Formula & Space group & Case & Method & Remark & Result \\
\hline
AgAl intermetallic & Cmmm, #65 & at 5 GPa & PBE & - & electronic density of states near the Fermi level (within about 0.2 eV) 0.267 states/eV per atom; mean carrier speed at the Fermi energy 10.56 10⁵ m/s \\
AlCu intermetallic & P4/nmm, #129 & - & rSCAN & - & electronic density of states near the Fermi level (within about 0.2 eV) 0.226 states/eV per atom; mean carrier speed at the Fermi energy 9.195 10⁵ m/s \\
niobium titanium vanadium silicide NbTiV2Si4 & Pmmm, #47 & - & PBEsol & - & electronic density of states near the Fermi level (within about 0.2 eV) 0.669 states/eV per atom \\
TaTe2 & - & sheet & LDA & - & electronic density of states near the Fermi level (within about 0.2 eV) 0.723 states/eV per atom \\
Fe4SnSi3 & R3 & - & revPBE & - & electronic density of states near the Fermi level (within about 0.2 eV) 0.827 states/eV per atom; electron spin polarization in an energy window around E_F -71.41 %; maximum atom-resolved spin moment 1.405 Bohr magnetons \\
Ag5CuSn2 intermetallic & Pmm2, #25 & - & PBE & - & electronic density of states near the Fermi level (within about 0.2 eV) 0.294 states/eV per atom \\
platinum palladium ruthenium silicide Pt2Pd3RuSi3 & Pm, #6 & -2.25% strain applied along the [100] axis & r2SCAN & - & electronic density of states near the Fermi level (within about 0.2 eV) 0.379 states/eV per atom; energy relative to the unstrained structure 3.150 meV/atom; tension-positive uniaxial stress -2.980 GPa \\
ordered Sn0.5Si0.125Ge0.375 & Cm, #8 & - & PBEsol & - & electronic density of states near the Fermi level (within about 0.2 eV) 0.106 states/eV per atom \\
ReSeTe & P-6m2, #187 & - & rVV10 & - & electronic density of states near the Fermi level (within about 0.2 eV) 0.974 states/eV per atom \\
TiSSe & P3m1, #156 & - & PBE+D3(BJ) & - & electronic density of states near the Fermi level (within about 0.2 eV) 0.249 states/eV per atom; mean carrier speed at the Fermi energy 3.663 10⁵ m/s \\
iridium nickel silicide IrNiSi & F-43m, #216 & - & PBE & - & electronic density of states near the Fermi level (within about 0.2 eV) 0.816 states/eV per atom; mean carrier speed at the Fermi energy 3.624 10⁵ m/s \\
rocksalt germanium carbide & - & under biaxial strain of -1.5% in the (001) plane & WC & - & electronic density of states near the Fermi level (within about 0.2 eV) 0.418 states/eV per atom; mean carrier speed at the Fermi energy 6.816 10⁵ m/s \\
TaWMoS6 & - & sheet & vdW-DF-C09 & - & electronic density of states near the Fermi level (within about 0.2 eV) 0.351 states/eV per atom \\
titanium tantalum molybdenum silicide Ti2TaMoSi4 & Pmm2, #25 & +1.5% (001) biaxial strain, out-of-plane dimension fixed & PBE & - & electronic density of states near the Fermi level (within about 0.2 eV) 0.483 states/eV per atom \\
ScAg2In & Fm-3m & - & PBE & - & electronic density of states near the Fermi level (within about 0.2 eV) 0.410 states/eV per atom; mean carrier speed at the Fermi energy 6.082 10⁵ m/s; polarization-averaged intraband plasma energy 4.547 eV; orientation-averaged ρλ product 14.90 10⁻¹⁶ Ω m² \\
TlCu4Se3 & P4/mmm & - & SCAN & - & electronic density of states near the Fermi level (within about 0.2 eV) 0.325 states/eV per atom \\
monoclinic BaBiO3 & C2/m & - & PBEsol & - & electronic density of states near the Fermi level (within about 0.2 eV) 0.037 states/eV per atom \\
Sn2SiC & Cm, #8 & - & PBE & - & electronic density of states near the Fermi level (within about 0.2 eV) 0.326 states/eV per atom \\
Na2PF & P-6m2, #187 & at 5 GPa & PBE & - & electronic density of states near the Fermi level (within about 0.2 eV) 0.136 states/eV per atom \\
hafnium titanium chromium nitride HfTiCr2N4 & P2/m, #10 & - & optB88-vdW & - & electronic density of states near the Fermi level (within about 0.2 eV) 0.254 states/eV per atom; electron spin polarization in an energy window around E_F -70.31 %; maximum atom-resolved spin moment 2.337 Bohr magnetons \\
Mn3Ru3Sn2 intermetallic & P4mm, #99 & - & r2SCAN & - & electronic density of states near the Fermi level (within about 0.2 eV) 0.825 states/eV per atom; electron spin polarization in an energy window around E_F -14.46 %; maximum atom-resolved spin moment 3.353 Bohr magnetons \\
WMo2 intermetallic & P-3m1, #164 & under biaxial strain of -0.5% in the (0001) plane & LDA & - & electronic density of states near the Fermi level (within about 0.2 eV) 0.568 states/eV per atom; mean carrier speed at the Fermi energy 7.679 10⁵ m/s; energy relative to the unstrained structure 1.059 meV/atom; average in-plane stress (σ_xx + σ_yy)/2 (tensile > 0) -2.300 GPa \\
AgCuAl2 intermetallic & P-6m2, #187 & under biaxial strain of -0.5% in the (0001) plane & PBE & - & electronic density of states near the Fermi level (within about 0.2 eV) 0.244 states/eV per atom; energy relative to the unstrained structure 0.430 meV/atom; average in-plane stress (σ_xx + σ_yy)/2 (tensile > 0) -1.046 GPa \\
MnIr2Au intermetallic & Pmm2, #25 & - & LDA (VWN) & not the ground state & electronic density of states near the Fermi level (within about 0.2 eV) 1.031 states/eV per atom; mean carrier speed at the Fermi energy 2.615 10⁵ m/s; electron spin polarization in an energy window around E_F -2.63 %; maximum atom-resolved spin moment 3.235 Bohr magnetons \\
Cd3STe2 & P-3m1 & - & optB88-vdW & - & electronic density of states near the Fermi level (within about 0.2 eV) 0.290 states/eV per atom \\
AgSbF2Br2 & P4mm & +1% biaxial strain in the (001) plane & rev-vdW-DF2 & - & electronic density of states near the Fermi level (within about 0.2 eV) 0.062 states/eV per atom \\
Ta2MoGeSi5 & Cm, #8 & - & r2SCAN & - & electronic density of states near the Fermi level (within about 0.2 eV) 0.221 states/eV per atom \\
hafnium iridium nickel silicide HfIr2NiSi4 & Pm, #6 & under biaxial strain of +0.8% in the (010) plane & PBEsol & - & electronic density of states near the Fermi level (within about 0.2 eV) 0.520 states/eV per atom \\
lanthanum iridium silicide LaIrSi3 & I4mm, #107 & under biaxial strain of -1% in the (001) plane & r2SCAN & - & electronic density of states near the Fermi level (within about 0.2 eV) 0.296 states/eV per atom; energy relative to the unstrained structure 2.696 meV/atom; average in-plane stress (σ_xx + σ_yy)/2 (tensile > 0) -2.409 GPa \\
Zr3NbC4 & R-3m & - & r2SCAN & - & electronic density of states near the Fermi level (within about 0.2 eV) 0.248 states/eV per atom \\
palladium platinum cobalt oxide PdPtCo2O4 & C2/m, #12 & +2% strain applied along the [001] axis & PBE & - & electronic density of states near the Fermi level (within about 0.2 eV) 0.213 states/eV per atom; tension-positive uniaxial stress 4.963 GPa \\
VSnS4 & P-3m1 & +1% uniaxial strain along [1-100] & optB88-vdW & - & electronic density of states near the Fermi level (within about 0.2 eV) 0.343 states/eV per atom; electron spin polarization in an energy window around E_F 88.87 %; maximum atom-resolved spin moment 1.217 Bohr magnetons \\